DFT results

Within DD-RSH-CAM, a substitutional fluorine impurity at the selenium site in MgZn3Se4 (P-43m, No. 215) (ordered phase of the alloy) is found to have a distance from the F atom to its nearest neighbour, Mg (charge +1) of 1.86 Å, a displacement of the F atom from the lattice site (charge +1) of 0.72 Å, a distance from the F atom to its nearest neighbour, Mg (charge -1) of 1.83 Å and a displacement of the F atom from the lattice site (charge -1) of 1.29 Å.